{"formula": "MgZnHfO4", "sg": "Imma", "xc": "evGW@r²SCAN", "calculated lowest direct bandgap [eV]": 6.220}
{"formula": "Pt3Ni5Ge3Si5", "sg": "Cm", "case": "at 6 GPa", "xc": "HSE06", "average volume per atom [Å³/atom]": 13}
{"formula": "Ag8Ge", "sg": "I4/mmm", "xc": "HSE06", "formation energy per atom [eV/atom]": 0.1}
{"formula": "Mo2Ag2NiAl3", "sg": "P4mm", "xc": "EAM (force field)", "c44 [GPa]": 45.34, "Hill-averaged Poisson ratio": 0.349, "longitudinal acoustic velocity (polycrystalline average) [km/s]": 4.470, "speed of sound (shear waves, polycrystal) [km/s]": 2.154, "Debye characteristic temperature from elastic data [K]": 283.9}
{"formula": "GdAu2Mg", "sg": "Fm-3m", "xc": "HSE06", "formation energy per atom [eV/atom]": -0.7}
{"formula": "Be3HgS4", "sg": "P-43m", "xc": "SevenNet-0 (machine-learned potential)", "Hill-averaged shear modulus GH [GPa]": 27.66, "modulus of elasticity (Hill average) [GPa]": 73.61, "c11 [GPa]": 108.7, "c12 [GPa]": 54.43, "c44 [GPa]": 28.02, "Hill-averaged Poisson ratio": 0.331}
{"formula": "Sc2SiS", "sg": "R-3m", "xc": "HSE06", "remark": "doubtful: it includes the strain energy of another functional's geometry", "formation energy per atom [eV/atom]": -1.4}
{"formula": "HgMoO4", "sg": "P2/c", "xc": "r2SCAN", "strong-absorption onset (α = 10 μm⁻¹) [eV]": 2.789, "n(589 nm)": 2.931, "optical extinction coefficient at a wavelength of 589 nm": 0.021, "n(193 nm)": 1.667, "optical extinction coefficient at a wavelength of 193 nm": 1.124}
{"formula": "hexagonal close-packed Ta", "xc": "MACE-MPA-0 (machine-learned potential)", "structural energy difference relative to the Pm-3n form [meV atom⁻¹]": 275.4}
{"formula": "WMo2Pt2", "sg": "I4mm", "xc": "EAM (force field)", "remark": "doubtful: it relaxed to a cell whose proportions differ from the given one's by over 8%", "frequency of the lowest Γ-point optical mode (negative values denote imaginary frequencies) [cm-1]": 86.64}
{"formula": "Ga2As2Se3Te3", "sg": "P2/m", "xc": "rVV10", "remark": "without LO-TO splitting", "highest optical phonon frequency at Γ [cm-1]": 204}
{"formula": "gahnite (ZnAl2O4)", "case": "under +1.5% shear between [001] and [110]", "xc": "MACE-MPA-0 (machine-learned potential)", "energy difference ΔE with respect to the unstrained lattice [meV atom⁻¹]": 0.905, "τ_shear [GPa]": 1.980}
{"formula": "BaAlInPo4", "sg": "I222", "xc": "SOGGA", "average volume per atom [Å³/atom]": 36}
{"formula": "InPd6Te", "sg": "P4/mmm", "xc": "optB88-vdW", "DOS within ~0.2 eV of EF [states/eV per atom]": 0.574}
{"formula": "Sr3NiAs2O9", "sg": "P-3m1", "case": "at the lattice parameters of Sr3NiSb2O9", "xc": "r²SCAN-L", "magnetic moment per atom [μ_B/atom]": 0.1}
{"formula": "Zn2CrAl3O8", "sg": "R-3m", "xc": "rigid-ion Morse (force field)", "K0 [GPa]": 218}
{"formula": "Li4OBr2", "sg": "I4/mmm", "case": "under biaxial strain of -1% in the (110) plane", "xc": "AM05", "average electron effective mass [m_0]": 0.42}
{"formula": "IrInF6", "sg": "R-3m", "xc": "SevenNet-l3i5 (machine-learned potential)", "remark": "without LO-TO splitting", "highest optical phonon frequency at Γ [cm-1]": 504}
{"formula": "Y4Hf2As5P", "sg": "Cm", "case": "+2.4% strain along the [010] axis, no transverse cell relaxation", "xc": "BEEF-vdW", "DOS within ~0.4 eV of EF [states/eV per atom]": 0.297}
{"formula": "Nb5B6", "sg": "Cmmm", "case": "under biaxial strain of -2.4% in the (100) plane", "xc": "PET-OMAD-S (machine-learned potential)", "average volume per atom [Å³/atom]": 10}
{"formula": "Mg7S5SeTe", "sg": "R3m", "xc": "r2SCAN", "calculated band gap Eg [eV]": 0.6}
{"formula": "PbGeAs2O8", "sg": "C2/m", "xc": "revTPSS", "average electron effective mass [m_0]": 0.48}
{"formula": "IrNiSi4", "sg": "R-3m", "xc": "LDA", "average volume per atom [Å³/atom]": 14}
{"formula": "NbNO2F6", "sg": "C2/m", "xc": "DD-RSH-CAM", "calculated lowest direct bandgap [eV]": 10.21}